PBEsol gives WFeZn₂ (P4/mmm, No. 123) (on the lattice of CrFeZn2) a calculated band gap of 0.00 eV. r2SCAN+rVV10 predicts that La₂PbTiO₆ (R3̄, No. 148) has a calculated band gap of 2.27 eV. r²SCAN gives CuInF₄ (C2/m, No. 12) (-1.6% biaxial strain in the (001) plane) (remark: doubtful: the gap is so narrow that the bands may be crossed or inverted) a calculated band gap of 0.08 eV. PBE predicts that Ni₃HgO₄ (Pm3̄n, No. 223) has a calculated band gap of 0.00 eV. HSE06@PBE predicts that γ-TeO2 (P212121) (-0.75% biaxial strain in the (001) plane) has a calculated band gap of 4.07 eV. As measured, unstrained TeO2 (P41212) has an optical gap of 3.5 eV. GW (G0W0 from PBE) gives KHV₂O₆ (R3, No. 146) a calculated band gap of 3.91 eV. PBE gives InGaMgO₄ (R3m, No. 160) a calculated band gap of 2.18 eV. HSEsol predicts that ScY2AlO6 (P-6m2) has a calculated band gap of 4.77 eV.